Simulation summary

Bis(cyclopentadienyl)dimethylhafnium adsorbed on amorphous Si3N4 with 4.3 NH2 and 4.3 NH per nm² (1.16 nm² cell) was studied in transition-state theory on r2SCAN+rVV10 (remark: not checked against measurements; one patch of a glass that a learned potential made; the slab has a lower form), where its Arrhenius activation energy of molecular desorption (250 °C) equals 0.75 eV, its log10 of the prefactor of molecular desorption in s⁻¹ (250 °C) equals 17.7, its log10 of the rate constant of molecular desorption in s⁻¹ (150 °C) equals 8.7, its log10 of the rate constant of molecular desorption in s⁻¹ (250 °C) equals 10.4, its log10 of the rate constant of molecular desorption in s⁻¹ (350 °C) equals 11.6 and its log10 of the rate constant of molecular desorption in s⁻¹ (450 °C) equals 12.4.

MoO2Cl2 adsorbed on a full inhibitor layer of butanethiol (bound by BuSH → C4H9S* + ½ H2; 6.1 per nm²), less one molecule per cell, on clean Co(0001) surface (A = 1.47 nm² per cell) was studied in transition-state theory on optB88-vdW//r2SCAN+rVV10 (remark: not checked against measurements; with estimated vibrations), where its Arrhenius activation energy of molecular desorption (400 °C) equals 1.71 eV, its log10 of the rate constant of molecular desorption in s⁻¹ (250 °C) equals 0.7, its log10 of the rate constant of molecular desorption in s⁻¹ (400 °C) equals 4.4 and its log10 of the rate constant of molecular desorption in s⁻¹ (550 °C) equals 6.7.

H2 adsorbed on a full inhibitor layer of acetic acid (bound by AcOH + OH* → C2H3O2* + H2O; 3.9 per nm²) on non-crystalline Ta2O5 with 4.7 surface OH groups per square nanometer (A = 1.27 nm² per cell) was studied in transition-state theory on HSE06-D3(BJ)//r2SCAN+rVV10 (remark: r2SCAN+rVV10 missed its lab check on layers' densities and losses; one patch of a glass that a learned potential made; the reference surface relaxed to a lower form; the slab has a lower form), where its Arrhenius activation energy of molecular desorption (250 °C) equals 0.02 eV, its log10 of the rate constant of molecular desorption in s⁻¹ (150 °C) equals 12.6, its log10 of the rate constant of molecular desorption in s⁻¹ (250 °C) equals 12.7, its log10 of the rate constant of molecular desorption in s⁻¹ (350 °C) equals 12.7 and its log10 of the rate constant of molecular desorption in s⁻¹ (450 °C) equals 12.7.

Within transition-state theory on HSE06-D3(BJ)//r2SCAN+rVV10, (benzene)(1,3-cyclohexadiene)ruthenium adsorbed on non-crystalline SiO2 with 4.1 surface OH groups per square nanometer (A = 1.45 nm² per cell) (remark: not checked against measurements; one patch of a glass that a learned potential made; the slab has a lower form) is found to have a Arrhenius activation energy of molecular desorption (250 °C) of 1.06 eV, a log10 of the rate constant of molecular desorption in s⁻¹ (150 °C) of 5.3, a log10 of the rate constant of molecular desorption in s⁻¹ (250 °C) of 7.7, a log10 of the rate constant of molecular desorption in s⁻¹ (350 °C) of 9.3 and a log10 of the rate constant of molecular desorption in s⁻¹ (450 °C) of 10.5.

Within transition-state theory on optB88-vdW//r2SCAN+rVV10, tetrakis(dimethylamido)hafnium adsorbed on a full inhibitor layer of 3-hexyne (bound by hexyne → C6H9* + ½ H2; 3.4 per nm²), less one molecule per cell, on clean W(110) surface (A = 1.48 nm² per cell) (remark: not checked against measurements; with estimated vibrations) is found to have a Arrhenius activation energy of molecular desorption (250 °C) of 0.95 eV, a log10 of the rate constant of molecular desorption in s⁻¹ (150 °C) of 7.8, a log10 of the rate constant of molecular desorption in s⁻¹ (250 °C) of 10.0 and a log10 of the rate constant of molecular desorption in s⁻¹ (350 °C) of 11.4.

RuO4 adsorbed on a full inhibitor layer of butylamine (bound by BuNH2 → C4H10N* + ½ H2; 6.1 per nm²) on clean Cu(111) surface (A = 1.48 nm² per cell) was studied in transition-state theory on r2SCAN+rVV10 (remark: not checked against measurements; it binds more strongly between the inhibitors; the adsorbed precursor is ionized, so this holds only at about one per cell; with estimated vibrations), where its Arrhenius activation energy of molecular desorption (250 °C) equals 0.74 eV, its log10 of the prefactor of molecular desorption in s⁻¹ (250 °C) equals 15.4, its log10 of the rate constant of molecular desorption in s⁻¹ (150 °C) equals 6.6, its log10 of the rate constant of molecular desorption in s⁻¹ (250 °C) equals 8.3 and its log10 of the rate constant of molecular desorption in s⁻¹ (350 °C) equals 9.4.

MoCl5 adsorbed on a full inhibitor layer of tris(dimethylamino)(methyl)silane (bound by SiMe(NMe2)3 → SiC5H15N2* + C2H6N*; 1.3 per nm²), less one molecule per cell, on bare Mo(110) (1.54 nm² cell) was studied in transition-state theory on r2SCAN+rVV10 (remark: not checked against measurements; with estimated vibrations), where its Arrhenius activation energy of molecular desorption (400 °C) equals 7.08 eV, its log10 of the prefactor of molecular desorption in s⁻¹ (400 °C) equals 18.1, its log10 of the rate constant of molecular desorption in s⁻¹ (250 °C) equals -50.2, its log10 of the rate constant of molecular desorption in s⁻¹ (400 °C) equals -34.9 and its log10 of the rate constant of molecular desorption in s⁻¹ (550 °C) equals -25.3.

Within transition-state theory on optB88-vdW//r2SCAN+rVV10, HfI4 adsorbed on a full inhibitor layer of bis(dimethylamino)dimethylsilane (bound by SiMe2(NMe2)2 + H* → SiC4H12N* + C2H7N; 1.7 per nm²), less one molecule per cell, on amorphous HfO2 with 6.7 OH per nm² (1.19 nm² cell) (remark: not checked against measurements; one patch of a glass that a learned potential made; with estimated vibrations) is found to have a Arrhenius activation energy of molecular desorption (250 °C) of 1.31 eV, a log10 of the rate constant of molecular desorption in s⁻¹ (150 °C) of 3.6, a log10 of the rate constant of molecular desorption in s⁻¹ (250 °C) of 6.6 and a log10 of the rate constant of molecular desorption in s⁻¹ (350 °C) of 8.6.

Within transition-state theory on ωB97M-V//r2SCAN+rVV10, Hf(NO3)4 adsorbed on amorphous TiO2 with 4.1 OH per nm² (1.46 nm² cell) (remark: not checked against measurements; one patch of a glass that a learned potential made) is found to have a Arrhenius activation energy of molecular desorption (250 °C) of 1.72 eV, a log10 of the rate constant of molecular desorption in s⁻¹ (150 °C) of -0.5, a log10 of the rate constant of molecular desorption in s⁻¹ (250 °C) of 3.4, a log10 of the rate constant of molecular desorption in s⁻¹ (350 °C) of 6.1 and a log10 of the rate constant of molecular desorption in s⁻¹ (450 °C) of 8.0.

Within transition-state theory on rev-vdW-DF2//r2SCAN+rVV10, MoF6 adsorbed on clean a-Al2O3 surface (A = 1.11 nm² per cell) (remark: this method missed its lab check on desorption; one patch of a glass that a learned potential made; the adsorbed molecule has a nearly broken bond) is found to have a Arrhenius activation energy of molecular desorption (250 °C) of 2.05 eV, a log10 of the rate constant of molecular desorption in s⁻¹ (150 °C) of -6.4, a log10 of the rate constant of molecular desorption in s⁻¹ (250 °C) of -1.8, a log10 of the rate constant of molecular desorption in s⁻¹ (350 °C) of 1.4 and a log10 of the rate constant of molecular desorption in s⁻¹ (450 °C) of 3.6.

Bis(cyclopentadienyl)ruthenium adsorbed on a full inhibitor layer of pyridine (bound by pyridine → pyridine*; 2.5 per nm²) on clean Ru(0001) surface (A = 1.57 nm² per cell) was studied in transition-state theory on optB88-vdW//r2SCAN+rVV10 (remark: not checked against measurements; with estimated vibrations), where its Arrhenius activation energy of molecular desorption (250 °C) equals 0.74 eV, its log10 of the rate constant of molecular desorption in s⁻¹ (150 °C) equals 7.4, its log10 of the rate constant of molecular desorption in s⁻¹ (250 °C) equals 9.1 and its log10 of the rate constant of molecular desorption in s⁻¹ (350 °C) equals 10.3.

Tricarbonyl(trimethylenemethane)ruthenium adsorbed on a full inhibitor layer of (dimethylamino)trimethylsilane (bound by SiMe3(NMe2) + H* → SiC3H9* + C2H7N; 2.5 per nm²), less one molecule per cell, on amorphous Si2N2O surface terminated with 1.7 NH2, 3.4 OH and 3.4 NH groups per nm² (A = 1.18 nm² per cell) was studied in transition-state theory on r2SCAN+rVV10 (remark: not checked against measurements; one patch of a glass that a learned potential made; the slab has a lower form; with estimated vibrations), where its Arrhenius activation energy of molecular desorption (250 °C) equals 0.52 eV, its log10 of the prefactor of molecular desorption in s⁻¹ (250 °C) equals 17.6, its log10 of the rate constant of molecular desorption in s⁻¹ (150 °C) equals 11.4 and its log10 of the rate constant of molecular desorption in s⁻¹ (250 °C) equals 12.6.